DFT results

We ran rev-vdW-DF2 on the Si-terminated fluorite NiSi2(111) / one sheet of graphene / Si-terminated fluorite NiSi2(111) junction (listed from the bottom up, matched at 3:7:3 surface cells, strained by up to 0.7%, each crystal's close-packed rows turned from the last one's by 11° then 11°, the two leads aligned, taking the sheet's zigzag rows) (remark: the same calculation in r2SCAN missed its lab check; an idealized interface) and found that its work of adhesion (between the graphene and the upper NiSi2) is 0.34 J/m². We ran transition-state theory on r²SCAN+rVV10 on methoxo(methyl)bis(methylcyclopentadienyl)hafnium adsorbed on a full inhibitor layer of butanethiol (bound by BuSH → C4H9* + S* + ½ H2; 2.7 per nm²), less one molecule per cell, on bare W(110) surface (supercell area 1.48 nm², p_gas = 10 Pa) (remark: not checked against measurements; with estimated vibrations) and found that its log10 of the equilibrium fractional coverage by the intact molecule at 250 °C, ignoring reactions is -5.0. When a shorted capacitor of tetragonal (P4mm) BaTiO3 (001) between RuO2-ended SrRuO3(001) electrodes (17 cation planes thick, ending in BaO, cubic perovskite SrRuO3 strained to fit the film, abrupt single-domain model, with La in place of all the outermost cations at its top interface, polarized away from the top interface, planes counted from the interface that the polarization points away from) is calculated with r²SCAN+rVV10 (remark: not checked against measurements), the mean net Bader charge on the cations of cation layer 13 is 1.56 e, the mean net Bader charge on the cations of cation layer 14 is 2.29 e, the mean net Bader charge on the cations of cation layer 15 is 1.56 e, the mean net Bader charge on the cations of cation layer 16 is 2.28 e and the mean net Bader charge on the cations of cation layer 17 is 1.56 e. We ran r²SCAN on near-interfacial V_O defect with one N atom added, a-HfO2 on a-In2O3 (depth in a-HfO2 = 5.4 Å, relative to interface 1) (remark: one site in one model; includes a wider rearrangement of the stack; not checked against measurements) and found that its N binding energy at fixed charge state q = +1 (free-atom reference, positive = bound) is 4.98 eV. We ran rev-vdW-DF2 on O absorbed interstitially just under the (110) surface of Nb (most stable subsurface site at depths of 2.15 to 4.3 Å, 1.6 O per nm²) and found that its maximum displacement of the host atoms is 0.48 Å and its energy penalty for host lattice deformation is 0.92 eV. When the reaction CHCHCO* + O* → CCHCO* + OH* on Rh(111) is calculated with optB88-vdW//rev-vdW-DF2 (remark: not checked against measurements), the reaction energy for separately adsorbed reactants and products is 0.29 eV. We ran r²SCAN with HSE06 band edges on Ni on the Zn site (NiZn) in zinc-blende ZnSe (remark: such peaks were too low in GaN; this method missed its lab check on levels) and found that its photoluminescence peak energy for radiative recombination of a valence-band hole with the defect in charge state -1 is 1.64 eV. We ran r²SCAN + Boltzmann transport on O/Ir(111) (fcc Ir) at 7.8 O atoms/nm² after random deposition and annealing (mean over 2 configurations, 102 Å² surface unit cell) (remark: this method missed its lab check) and found that its diffuse scattering fraction 1 - p (0 for specular scattering) is 0.930 and its (ρ − ρ_bulk)·d per surface of a thick film is 5.45 μΩ cm nm. We ran ωB97M-V/SMD//B3LYP-D4 on the Ge-O bond-breaking step in wet etching of GeO2 (modeled by the Ge(OH)F2-OGe(OH)3 cluster) by liquid water (alt. to lowest path found, associative mechanism, pure H₂O, 3 additional explicit H₂O) (remark: this method missed its lab check) and found that its Δ‡G at 25 °C (greatest increase from the reactants or any preceding local minimum) is 32.1 kJ mol⁻¹. We ran r²SCAN molecular dynamics on a knocked-on aluminum atom in Al2O3 (corundum phase, 190 atoms, 0 K, recoil atom 6-fold coordinated by O, initial velocity at ≈3° to [11-20] and 29° to the vector toward a coordinating atom, along a line passing 0.2 Å from the Al atom 4.8 Å in front) (remark: this method missed its lab check in oxides; from the kinematics of one head-on collision with a free atom) and found that its minimum incident Xe ion energy to transfer the threshold displacement energy (any surviving defect) is 72.5 eV and its minimum incident electron energy to transfer the threshold displacement energy (any surviving defect) is 370 keV. We ran r²SCAN+rVV10 on one Ar atom in BPSG oxide with atomic ratios B/Si = 3/14 and P/Si = 2/14 (simulation cell Si28B6P4O75) (at one cell's bottleneck, in a ring of 5 Si, 1 B, 1 P and 7 O atoms, centred 2.24 Å from the nearest atom of the undisturbed glass, closest contact Ar to B 2.65 Å) (remark: not checked against measurements; the glass is a bond-switching model) and found that its permeation activation energy E_P (maximum along the most favorable pathway through the glass, measured from the free gas) is 0.86 eV, its bottleneck energy of the easiest diffusion path through the glass, relative to the most stable site is 1.09 eV and its zero-point contribution to the permeation barrier is 0.02 eV. When gaseous SiH3 (name: silyl radical) is calculated with PBE0-D3(BJ)//ωB97X-D3(BJ) (remark: this method's mean absolute error is over its lab check's limit), the EA_ad is 1.32 eV. We ran ωB97M-V//ωB97X-D3(BJ) on gaseous BHI (name: hydridoiodoboron) and found that its weight of B-centered 2p orbitals in the vertical-ionization hole orbital is 48 %, its weight of I-centered 5p orbitals in the vertical-ionization hole orbital is 23 %, its weight of B-centered 2s orbitals in the vertical-ionization hole orbital is 17 %, its fraction of the orbital vacated by vertical ionization not spanned by the occupied free-atom shells is 9 % and its root-mean-square radius of the orbital emptied on vertical ionisation is 1.7 Å. We ran transition-state theory on rev-vdW-DF2//r²SCAN+rVV10 on methoxo(methyl)bis(methylcyclopentadienyl)hafnium adsorbed on a full inhibitor layer of (dimethylamino)trimethylsilane (bound by SiMe3(NMe2) + H* → SiC3H9* + C2H7N; 2.5 per nm²) on amorphous HfO2 with 6.7 OH per nm² (1.19 nm² cell) (remark: not checked against measurements; one patch of a glass that a learned potential made; with estimated vibrations) and found that its decadic logarithm of the molecular desorption rate constant in s⁻¹ at 150 °C is 12.1. We ran HSE on the Si-N pair (SiGe–NGe) in α-Ge (total magnetic moment 0 μB for q = +1 and 1 μB for q = 0) (remark: such values missed their lab check) and found that its ΔE_rel at q = +1, initial geometry q = 0 is 0.35 eV, its Huang–Rhys factor in charge state +1, starting from the geometry of charge state 0 is 18, its ħΩ (charge +1, +1/0 configuration coordinate) is 20 meV, its ΔE_rel at q = 0, initial geometry q = +1 is 0.20 eV, its Huang–Rhys factor in charge state 0, starting from the geometry of charge state +1 is 16 and its ħΩ (charge 0, +1/0 configuration coordinate) is 12 meV. When an isolated pair of neutral Sb and Ta atoms (lowest electronic state found, spin-unrestricted) is calculated with scalar-relativistic MP2 (remark: unlike r2SCAN's), the net number of unpaired electrons at 1.1 Å is 0.00, the net number of unpaired electrons at 1.8 Å is 0.00, the net number of unpaired electrons at 2 Å is 0.00, the net number of unpaired electrons at 2.2 Å is 0.00 and the net number of unpaired electrons at 2.4 Å is 0.00.